Calculated properties

SnSeO (P31)
functional: PBEsol
computed minimum direct band gap: 1.227 eV

C10H12As2 (P-1)
functional: MS-PBEl
computed minimum direct band gap: 2.994 eV

Zr3TiO8 (P-43m), at 5 GPa
functional: GW (G0W0@PBEsol)
computed minimum direct band gap: 5.456 eV

Ba<sub>5</sub>Se<sub>2</sub>I<sub>6</sub> (C2/m)
functional: HSE06
computed minimum direct band gap: 3.029 eV

SrHF (P4/nmm)
functional: HSE06
computed minimum direct band gap: 3.992 eV

AlIn<sub>3</sub>N<sub>4</sub> (Amm2)
functional: PBEsol
computed minimum direct band gap: 0.366 eV

C17H15NO4 (P1), +2% biaxial strain in the (001) plane, other dimensions held
functional: B3LYP
computed minimum direct band gap: 3.773 eV

Li<sub>5</sub>HF<sub>4</sub> (R-3m), +1.5% biaxial strain in the (0001) plane
functional: HSE06
computed minimum direct band gap: 7.023 eV
m<sub>h</sub>* (harmonic average over directions): 1.462 m0
strain energy: 1.378 meV atom⁻¹
average in-plane stress (tensile positive): 2.327 GPa

Mg<sub>2</sub>PbCl<sub>6</sub> (P-31m)
functional: HSE06
computed minimum direct band gap: 5.274 eV

GaAl<sub>2</sub>P<sub>3</sub> (Cc), -2% uniaxial strain along [100]
functional: HSE06
computed minimum direct band gap: 2.593 eV
m<sub>h</sub>* (harmonic average over directions): 0.321 m0
strain energy: 3.653 meV atom⁻¹
stress along the uniaxial loading direction (positive for tension): -2.775 GPa

columbite TiO<sub>2</sub>
functional: DD-RSH-CAM
computed minimum direct band gap: 4.942 eV
measured: TiO2 (anatase, I41/amd): smallest direct gap 3.5 eV

Cs2AuAs (Cmcm)
functional: GW (G0W0@PBEsol)
computed minimum direct band gap: 1.694 eV

C<sub>52</sub>H<sub>32</sub>N<sub>6</sub> (P-1)
functional: r²SCAN
computed minimum direct band gap: 1.643 eV

C<sub>2</sub>HgN<sub>2</sub>Se<sub>2</sub> (C2/m)
functional: B1WC
computed minimum direct band gap: 3.116 eV

NaNbWO6 (P-421m)
functional: DD-RSH-CAM
computed minimum direct band gap: 4.959 eV

half-Heusler TiNiGe (F-43m), +1.6% uniaxial strain along [111]
functional: SCAN
computed minimum direct band gap: 1.483 eV

HfZrO<sub>2</sub>Se<sub>2</sub> (Pmm2), at 5 GPa
functional: GLLB-SC
computed minimum direct band gap: 2.011 eV

C<sub>3</sub>H<sub>5</sub>AuClN (P2<sub>1</sub>/m)
functional: GW (G0W0@HSE06)
computed minimum direct band gap: 6.236 eV

chalcopyrite CuBSe<sub>2</sub> (I-42d), -4.5% biaxial strain in the (001) plane
functional: SOGGA11-X
computed minimum direct band gap: 4.754 eV
median energy of optical transitions: 8.123 eV

BiGaO3 (R-3c)
functional: DD-RSH-CAM
computed minimum direct band gap: 4.038 eV

HfPtS<sub>3</sub>Te (P3m1), +4.5% uniaxial strain along [0001], other dimensions held
functional: HSE06
computed minimum direct band gap: 1.420 eV
median energy of optical transitions: 3.520 eV

Ge<sub>3</sub>Si<sub>2</sub>C<sub>3</sub> (Fmm2)
functional: LDA
remark: doubtful: the gap is so narrow that the bands may be crossed or inverted
computed minimum direct band gap: 0.442 eV

Sc<sub>3</sub>GaAl<sub>4</sub>N<sub>8</sub> (Cm), +1% biaxial strain in the (010) plane
functional: HSE06
computed minimum direct band gap: 4.482 eV
strain energy: 2.273 meV atom⁻¹
average in-plane stress (tensile positive): 3.122 GPa

Ag<sub>2</sub>HgGeSe<sub>4</sub> (Pmn2<sub>1</sub>)
functional: HSE06
computed minimum direct band gap: 0.593 eV